Q: What does rVV10 give for Hf2VSnS8 (space group No. 10)?
A: The wavenumber of the lowest-lying optical phonon at the Brillouin zone centre (negative if imaginary) is 45.21 cm⁻¹.

Task: estimate the PET-MAD-S 1.6 (machine-learned potential) result for Ir5Rh4 (space group I4/mmm).
Answer: wavenumber of the lowest-lying optical phonon at the Brillouin zone centre (negative if imaginary) 106.6 cm⁻¹

Q: What does GGA-PBEsol give for Sc5RhPd4 (space group No. 123)?
A: The wavenumber of the lowest-lying optical phonon at the Brillouin zone centre (negative if imaginary) is 51.02 cm⁻¹.

Task: estimate the MACE-MPA-0 (machine-learned potential) result for Co2PtNi4 (space group No. 44).
Answer: wavenumber of the lowest-lying optical phonon at the Brillouin zone centre (negative if imaginary) 75.84 cm⁻¹

Q: What does MACE-MPA-0 (machine-learned potential) give for CoNi4Cu5 (space group No. 12)?
A: The wavenumber of the lowest-lying optical phonon at the Brillouin zone centre (negative if imaginary) is 105.6 cm⁻¹.

Task: estimate the EAM (force field) result for FePt3Cu2 (space group No. 65).
Answer: wavenumber of the lowest-lying optical phonon at the Brillouin zone centre (negative if imaginary) 71.41 cm⁻¹

Q: What does SevenNet-0 (machine-learned potential) give for ordered InP0.8Sb0.2 (space group No. 8)?
A: The wavenumber of the lowest-lying optical phonon at the Brillouin zone centre (negative if imaginary) is 47.74 cm⁻¹.

Q: What does EAM (force field) give for PtNi2Cu3 (space group No. 8)?
A: The wavenumber of the lowest-lying optical phonon at the Brillouin zone centre (negative if imaginary) is 91.20 cm⁻¹.

Q: What does PET-OMat-S (machine-learned potential) give for Ni4Cu5 (space group No. 139)?
A: The wavenumber of the lowest-lying optical phonon at the Brillouin zone centre (negative if imaginary) is 156.3 cm⁻¹.

Q: What does MACE-MPA-0 (machine-learned potential) give for YPt2Cu2 (space group No. 139)?
A: The wavenumber of the lowest-lying optical phonon at the Brillouin zone centre (negative if imaginary) is 70.84 cm⁻¹.

Task: estimate the GGA-PBEsol result for Nb4Ni (space group Fmmm).
Answer: wavenumber of the lowest-lying optical phonon at the Brillouin zone centre (negative if imaginary) 74.86 cm⁻¹

Task: estimate the MACE-MPA-0 (machine-learned potential) result for Sc3AuO6 (space group P-1).
Answer: wavenumber of the lowest-lying optical phonon at the Brillouin zone centre (negative if imaginary) 118.5 cm⁻¹

Q: What does GGA-PBEsol give for Pd2CuAl3 (space group No. 164)?
A: The wavenumber of the lowest-lying optical phonon at the Brillouin zone centre (negative if imaginary) is 89.34 cm⁻¹.

Q: What does r²SCAN give for FeCo2Ni4 (space group No. 160)?
A: The wavenumber of the lowest-lying optical phonon at the Brillouin zone centre (negative if imaginary) is 60.52 cm⁻¹.

Task: estimate the GGA-PBEsol result for Ag2Cu3 (space group No. 139).
Answer: wavenumber of the lowest-lying optical phonon at the Brillouin zone centre (negative if imaginary) 89.99 cm⁻¹

Task: estimate the GGA-PBEsol result for Pd6Zn2B (space group Fm-3m).
Answer: wavenumber of the lowest-lying optical phonon at the Brillouin zone centre (negative if imaginary) -48.75 cm⁻¹

Task: estimate the MACE-MPA-0 (machine-learned potential) result for InAu2Sb (space group P-6m2).
Answer: wavenumber of the lowest-lying optical phonon at the Brillouin zone centre (negative if imaginary) 42.78 cm⁻¹

Q: What does PET-MAD-S 1.6 (machine-learned potential) give for Ti2Pt (space group No. 139)?
A: The wavenumber of the lowest-lying optical phonon at the Brillouin zone centre (negative if imaginary) is 148.3 cm⁻¹.

Task: estimate the r²SCAN result for PdNi3 (space group No. 166).
Answer: wavenumber of the lowest-lying optical phonon at the Brillouin zone centre (negative if imaginary) 79.10 cm⁻¹

Task: estimate the MACE-MPA-0 (machine-learned potential) result for YWO4 (space group No. 65).
Answer: wavenumber of the lowest-lying optical phonon at the Brillouin zone centre (negative if imaginary) 91.13 cm⁻¹

Task: estimate the PET-OMAD-S+D3(BJ) (machine-learned potential) result for Rb2Cd2SSe2 (space group No. 12).
Answer: wavenumber of the lowest-lying optical phonon at the Brillouin zone centre (negative if imaginary) 32.69 cm⁻¹

Task: estimate the GGA-PBEsol result for La3Ni4Si2 (space group No. 12).
Answer: wavenumber of the lowest-lying optical phonon at the Brillouin zone centre (negative if imaginary) 52.14 cm⁻¹

Q: What does MEAM (force field) give for Co3Cu5 (space group No. 166)?
A: The wavenumber of the lowest-lying optical phonon at the Brillouin zone centre (negative if imaginary) is 45.34 cm⁻¹.

Task: estimate the GGA-PBEsol result for MgHg2Te3 (space group Cc).
Answer: wavenumber of the lowest-lying optical phonon at the Brillouin zone centre (negative if imaginary) 19.63 cm⁻¹

Q: What does GGA-PBEsol give for YScAuAg (space group F-43m)?
A: The wavenumber of the lowest-lying optical phonon at the Brillouin zone centre (negative if imaginary) is 52.33 cm⁻¹.

Q: What does PET-OMat-S (machine-learned potential) give for Hf2Nb2CN3 (space group No. 10)?
A: The wavenumber of the lowest-lying optical phonon at the Brillouin zone centre (negative if imaginary) is 129.0 cm⁻¹.

Q: What does SevenNet-l3i5 (machine-learned potential) give for TiCoNi4Al4 (space group No. 8)?
A: The wavenumber of the lowest-lying optical phonon at the Brillouin zone centre (negative if imaginary) is 99.07 cm⁻¹.

Task: estimate the PET-OMat-S (machine-learned potential) result for NbV2Ga2 (space group No. 12).
Answer: wavenumber of the lowest-lying optical phonon at the Brillouin zone centre (negative if imaginary) 151.6 cm⁻¹

Task: estimate the GGA-PBEsol result for Mg2CdZnSe4 (space group Cm).
Answer: wavenumber of the lowest-lying optical phonon at the Brillouin zone centre (negative if imaginary) 39.48 cm⁻¹

Task: estimate the GGA-PBEsol result for Pt2NiAgAl6 (space group No. 156).
Answer: wavenumber of the lowest-lying optical phonon at the Brillouin zone centre (negative if imaginary) 69.99 cm⁻¹

Task: estimate the PET-MAD-S 1.6 (machine-learned potential) result for Pt2CuGa (space group No. 139).
Answer: wavenumber of the lowest-lying optical phonon at the Brillouin zone centre (negative if imaginary) 78.47 cm⁻¹

Q: What does GGA-PBEsol give for KZrTe2 (space group No. 160)?
A: The wavenumber of the lowest-lying optical phonon at the Brillouin zone centre (negative if imaginary) is 93.67 cm⁻¹.